When Ga4O2(BO4)(BO3) [Pmn21] is calculated with DFT-r2SCAN, the self-trapped hole (STH) binding energy is 0.977 eV and the hole polaron level above the VBM is 2.25 eV.
We ran r2SCAN+U on FeMo7O56P16 [P-1] (remark: the magnetic order is undecided) and found that its net magnetization is 0.10 μ_B/atom.
We ran r2SCANh on AsInTe3 [P21/m] and found that its formation energy per atom is -0.20 eV per atom.
We ran r2SCAN+rVV10 on Al2MnSi [P42/mnm] and found that its net magnetization is 0.00 μ_B/atom.
When the (110) surface of Ca2Ir [Fm-3m] is calculated with DFT-r2SCAN, the surface energy σ is 0.78 J/m².
When Mo7S16Zr [Cm] is calculated with r2SCAN+D4, the average volume per atom is 18.5 Å^3/atom.
When Cu2Ge3O8 [C2/m] is calculated with DFT-r2SCAN, the elastic shear modulus is 79 GPa and the elastic modulus (E) is 203 GPa.
When the (20-1) surface of KCu3S2 [C2/m] is calculated with r2SCAN+rVV10, the surface energy σ is 0.55 J/m².